formula & symmetry & system & functional & remark & result \\
\hline
diamond cubic Si & Fd-3m & Bi on Si's site next to interstitial Si, net spin 0 μB at charge +1 and 1 μB at charge 0, in a metastable form at charge 0 & r2SCAN & from an extrapolated curve; such barriers missed their lab check, and real ones can be far lower & classical capture barrier from the configuration-coordinate curves (electron capture at charge +1) 0.01 eV; Marcus capture barrier (electron capture at charge +1) 0.00 eV; classical capture barrier from the configuration-coordinate curves (hole capture at charge 0) 0.60 eV; Marcus capture barrier (hole capture at charge 0) 0.70 eV \\
amorphous indium gallium zinc oxide with an atomic ratio of In:Ga:Zn = 1:3:6 & - & O atom (bonded to 1 Ga and 2 Zn; 2.38 Å from the defect) at an O vacancy (charge +2; the missing O was bonded to 2 Ga and 1 Zn; nearest metals Ga at 1.8 Å, Zn at 1.9 Å, Ga at 2.7 Å, In at 3.1 Å and Zn at 3.1 Å) & r2SCAN & such values missed their lab check; a learned potential made the glass & quadrupole coupling C_Q of ¹⁷O -4.38 MHz; field-gradient asymmetry η 0.82 \\
gas-phase ligand exchange Ru(acac)2(CO)2 + Al(CH3)2Cl → Ru(acac)Cl(CO)2 + Al(acac)(CH3)2 & - & acac: acetylacetonate & r2SCAN-D4//ωB97X-D3(BJ) & not checked against measurements & transition-state enthalpy at 298 K (relative to the separated reactants, singlet path, step 2 of 2) -75.4 kJ/mol \\
ZnInGaO4 & R3m & interstitial Pt, with the pure elements as reservoirs & HSE06 & a lower state may be missing; a hybrid suits this metal reservoir poorly; not checked against measurements & formation energy with Fermi level at valence band top (charge +2) -0.35 eV; formation energy with Fermi level at valence band top (charge 0) 4.48 eV \\